Simulation summary

At the LAK level, Pt₂CuAl (space group P4/mmm, No. 123) shows a ΔE_f of -0.72 eV per atom.
At the r²SCAN+D3(BJ) level, W₄C₃ (space group I4/mmm, No. 139) shows a ΔE_f of 0.10 eV per atom.
At the PBEsol+D3(BJ) level, CuAuZnGeSe4 (space group I-4) (remark: doubtful: it includes the strain energy of another functional's geometry) shows a ΔE_f of -0.17 eV per atom.
According to optB88-vdW, Co₂Ir (space group P6̄m2, No. 187) (remark: not the ground state) has a ΔE_f of 0.07 eV per atom.
According to r²SCAN+rVV10, Sn₅Se₃Te₂ (space group Immm, No. 71) (remark: doubtful: it includes the strain energy of another functional's geometry) has a ΔE_f of -0.36 eV per atom.
At the optB88-vdW level, HfRuSn (space group F4̄3m, No. 216) shows a ΔE_f of -0.33 eV per atom.
At the HSE level, CaNiAsN (space group P4/nmm, No. 129) shows a ΔE_f of -0.66 eV per atom.
At the r²SCAN level, TaVCN (space group P6₃mc, No. 186) shows a ΔE_f of -0.93 eV per atom.